Computed values

The reaction O-H* + O-ZrCl3* → (O)2ZrCl2* + HCl (later ligand exchange; following O-H* + ZrCl4 → O-ZrCl3* + HCl; the grafted Zr is bonded to one O and one OH of the surface) on α-cristobalite SiO2(101) terminated by 4.9 non-geminal single silanol groups per nm² (1.63 nm² simulation cell) was studied in transition-state theory on rev-vdW-DF2//r2SCAN+rVV10 (remark: r2SCAN+rVV10 missed its lab check on barriers; the products lie above the transition state), where its log10[k(100 °C)/s⁻¹] equals 6.5, its log10[k(200 °C)/s⁻¹] equals 7.9, its log10[k(300 °C)/s⁻¹] equals 8.8 and its log10[k(400 °C)/s⁻¹] equals 9.4. The etch step (*N)2(*NH)Si(OH) + HCl(g) → (*N)2(*NH)SiCl + H2O(g) (HCl replacing OH) on (0001) surface of β-Si3N4 terminated by NH2 (6.0 nm⁻²) and NH (6.0 nm⁻²) (lateral cell size: 1.50 nm²) was studied in transition-state theory on rev-vdW-DF2//r2SCAN+rVV10 (remark: r2SCAN+rVV10 missed its lab check on barriers; a higher saddle may lie on the way; a proton is already shared or passed in the adsorbed state), where its log₁₀[k(25 °C)/s⁻¹] for reaction from the adsorbed complex equals -24.6, its log₁₀[k(250 °C)/s⁻¹] for reaction from the adsorbed complex equals -8.3 and its log₁₀[k(600 °C)/s⁻¹] for reaction from the adsorbed complex equals 0.4. The reaction SiCl2* → SiCl* + Cl* (decomposition of an adsorbed fragment; the group's Cl moves to a surface Si atom that is two bonds from its site) bridging the two atoms of one dimer (Si and Si) on otherwise clean Si0.5Ge0.5(001)-2×1, strained to the lattice of Si (−2.0%) (2.36 nm² cell) was studied in transition-state theory on RPBE//r2SCAN+rVV10 (remark: r2SCAN+rVV10 missed its lab check on barriers; may be too high, as neighbouring dimers tilt alike at a saddle; one random arrangement of the alloy), where its log10[k(400 °C)/s⁻¹] equals 9.4, its log10[k(600 °C)/s⁻¹] equals 10.2, its log10[k(800 °C)/s⁻¹] equals 10.7 and its log10[k(1000 °C)/s⁻¹] equals 11.0. The reaction O-Ti(OiPr)3* + H2O → O-Ti(OH)(OiPr)2* + iPrOH (co-reactant's ligand exchange; following O-H* + Ti(OiPr)4 → O-Ti(OiPr)3* + iPrOH; the grafted Ti is bonded to one O and two OH of the surface) on hydroxylated Al2O3(0001) of the α phase, with 15.3 bridging OH groups per nm² (computational cell spanning 1.37 nm^2) was studied in transition-state theory on rev-vdW-DF2//r2SCAN+rVV10 (remark: r2SCAN+rVV10 missed its lab check on barriers), where its log10(kf/s⁻¹) at 300 °C starting from the adsorbed pre-reaction complex equals 3.3 and its log10(kf/s⁻¹) at 400 °C starting from the adsorbed pre-reaction complex equals 4.6.